DFT results

aluminum indium nitride Al3InN4 [#215]; r2SCAN meta-GGA; highest zone-centre vibration of the computed cell: 701.6 cm⁻¹; energy of mixing from AlN and InN in the F-43m structure: 59.28 meV/atom
TiSnTeSSe2 [#1]; r2SCAN meta-GGA; highest zone-centre vibration of the computed cell: 416.4 cm⁻¹; energy of mixing from TiSnS2Se2 and TiSnTe2Se2 in the C2 structure: 2.735 meV/atom
BaMnSO [#11], +1% biaxial strain in the (010) plane; r2SCAN meta-GGA; highest zone-centre vibration of the computed cell: 633.3 cm⁻¹; largest spin moment on one atom: 3.889 μB; energy relative to the unstrained cell: 1.823 meV/atom; mean in-plane stress, positive in tension: 1.417 GPa
RbPbSbBr4Cl2 [#5]; HSE06 hybrid DFT; highest zone-centre vibration of the computed cell: 215.1 cm⁻¹; energy of mixing from RbPbSbCl6 and RbPbSbBr6 in the P312 structure: -0.274 meV/atom
Ba3Sr5Sn16 intermetallic [#6]; DFT (PBEsol); highest zone-centre vibration of the computed cell: 170.8 cm⁻¹; energy of mixing from BaSn2 and SrSn2 in the Pnma structure: 14.36 meV/atom
SnSi4 [C2/m]; r2SCAN meta-GGA; highest zone-centre vibration of the computed cell: 494.3 cm⁻¹
zinc germanide Zn2Ge [#225]; PET-OMAD-S (machine-learned potential); highest zone-centre vibration of the computed cell: 199.0 cm⁻¹
Ba2Bi2O2Te3 [#12]; HSE12s; highest zone-centre vibration of the computed cell: 534.7 cm⁻¹
sodium lithium hafnium sulfide NaLi3HfS4 [#215]; AM05; highest zone-centre vibration of the computed cell: 427.1 cm⁻¹; Poisson's ratio (Hill average): 0.313; longitudinal speed of sound in a polycrystal: 3.543 km/s; transverse speed of sound in a polycrystal: 1.848 km/s; elastic Debye temperature: 211.7 K
PdPt5Cu2 intermetallic [#139]; r2SCAN meta-GGA; highest zone-centre vibration of the computed cell: 237.2 cm⁻¹; energy of mixing from Pd3Cu and Pt3Cu in the Pm-3m structure: -4.822 meV/atom
ZrTiGe2O8 [I-4]; DFT (PBEsol); highest zone-centre vibration of the computed cell: 773.2 cm⁻¹; energy of mixing from ZrGeO4 and TiGeO4 in the I41/a structure: 16.47 meV/atom
stannite-type Cu2ZnGeS4; SevenNet-l3i5 (machine-learned potential); highest zone-centre vibration of the computed cell: 332.9 cm⁻¹
Y2Si3N6 [C2/m]; r2SCAN meta-GGA; highest zone-centre vibration of the computed cell: 991.4 cm⁻¹
cesium rubidium palladium hydride CsRb3Pd2H8 [#81]; r2SCAN meta-GGA; highest zone-centre vibration of the computed cell: 1873 cm⁻¹; energy of mixing from Cs2PdH4 and Rb2PdH4 in the P42/mnm structure: 3.034 meV/atom
Ag2In3Sn intermetallic [#42]; r2SCAN meta-GGA (remark: doubtful: the k-mesh, or the interpolation on it, may be too coarse); highest zone-centre vibration of the computed cell: 167.6 cm⁻¹
CaCN2 [#166]; DFT (PBEsol); highest zone-centre vibration of the computed cell: 2074 cm⁻¹
barium calcium iron oxide Ba3CaFe2O9 [#164]; HSE06 hybrid DFT (remark: not the ground state); highest zone-centre vibration of the computed cell: 709.7 cm⁻¹; largest spin moment on one atom: 2.784 μB
YBiV2O8 [I-4m2]; r2SCAN meta-GGA; highest zone-centre vibration of the computed cell: 894.2 cm⁻¹; energy of mixing from YVO4 and BiVO4 in the I41/amd structure: 4.875 meV/atom
Cs3K3BrCl2I3 [#8]; r2SCAN meta-GGA; highest zone-centre vibration of the computed cell: 119.1 cm⁻¹; energy of mixing from CsKBrI and CsKClI in the R3m structure: 1.057 meV/atom
ZnCdTe2 [P-4m2]; r2SCAN meta-GGA; highest zone-centre vibration of the computed cell: 168.1 cm⁻¹; energy of mixing from CdTe and ZnTe in the F-43m structure: 12.77 meV/atom
yttrium selenide YSe2 [#12]; r2SCAN meta-GGA; highest zone-centre vibration of the computed cell: 287.5 cm⁻¹
Li2Al2TeSe3 [#5]; r2SCAN meta-GGA; highest zone-centre vibration of the computed cell: 375.6 cm⁻¹; energy of mixing from LiAlSe2 and LiAlTe2 in the I-42d structure: 10.90 meV/atom
chalcopyrite GaAlP2; r2SCAN meta-GGA; highest zone-centre vibration of the computed cell: 445.1 cm⁻¹
TlHTe [#2]; HSE06+D3; highest zone-centre vibration of the computed cell: 4303 cm⁻¹
Mg2Zn2SnGeO8 [#12]; r2SCAN meta-GGA; highest zone-centre vibration of the computed cell: 686.5 cm⁻¹; energy of mixing from MgZnSnO4 and MgZnGeO4 in the Imma structure: 10.24 meV/atom
silver aluminum selenide AgAlSe2 [#31]; PET-MAD-S 1.6 (machine-learned potential); highest zone-centre vibration of the computed cell: 436.4 cm⁻¹
W2S5O [#12]; r2SCAN meta-GGA; highest zone-centre vibration of the computed cell: 703.1 cm⁻¹
Li3SO4F [#215]; optB86b-vdW; highest zone-centre vibration of the computed cell: 1071 cm⁻¹
Hg2Zn2SeS3 [#5]; HSE06 hybrid DFT; highest zone-centre vibration of the computed cell: 304.4 cm⁻¹; energy of mixing from HgZnS2 and HgZnSe2 in the I-42d structure: 3.941 meV/atom
NaBaCaAgBr6 [R3]; r2SCAN meta-GGA; highest zone-centre vibration of the computed cell: 187.0 cm⁻¹
MgCdHgZnO4 [Cm]; r2SCAN meta-GGA; highest zone-centre vibration of the computed cell: 543.9 cm⁻¹; energy of mixing from MgCd2ZnO4 and MgHg2ZnO4 in the Cm structure: -0.892 meV/atom
TaVPt2Al2 intermetallic [#115]; r2SCAN meta-GGA; highest zone-centre vibration of the computed cell: 344.9 cm⁻¹; energy of mixing from TaPtAl and VPtAl in the F-43m structure: 14.70 meV/atom